Simulation summary

* VTaBa2S6 (C2/m): r2SCAN meta-GGA normalized first moment of the occupied S 3p projected density of states about the VBM -2.74 eV
* Cs4HgP2S8 (P-1): r2SCAN+rVV10 normalized first moment of the occupied S 3p projected density of states about the VBM -1.85 eV
* Hf2MgK2Te6 (C2/m): r2SCAN+rVV10 normalized first moment of the occupied Te 5p projected density of states about the VBM -2.34 eV
* V2NpLi3Se6 (P-1): r2SCAN meta-GGA normalized first moment of the occupied Se 4p projected density of states about the VBM -2.84 eV
* Tl2NaCsI4 (P2/m): r2SCAN+rVV10 normalized first moment of the occupied I 5p projected density of states about the VBM -1.41 eV
* ZrK2Se2S (C2/c): r2SCAN+rVV10 normalized first moment of the occupied S 3p projected density of states about the VBM -1.54 eV
* TaAuRb2S4 (Fddd): r2SCAN+rVV10 normalized first moment of the occupied S 3p projected density of states about the VBM -2.75 eV
* C18H14ClP (P-1): r2SCAN+rVV10 normalized first moment of the occupied Cl 3p projected density of states about the VBM -3.47 eV
* Tl2Cr2AsS6 (C2/m): r2SCAN meta-GGA normalized first moment of the occupied As 4s projected density of states about the VBM -10.64 eV, 4p-projected electron count per As site in the occupied bands 2.6, 3p-projected electron count per S site in the occupied bands 4.6, normalized first moment of the occupied S 3p projected density of states about the VBM -2.93 eV
* MnBeTlS3 (Cmcm): r2SCAN meta-GGA normalized first moment of the occupied S 3p projected density of states about the VBM -2.92 eV
* MnAg2SiSe4 (Pmn21): r2SCAN+rVV10 normalized first moment of the occupied Se 4p projected density of states about the VBM -3.09 eV
* Ba2MgUS6 (P21/c): r2SCAN+rVV10 normalized first moment of the occupied S 3p projected density of states about the VBM -1.76 eV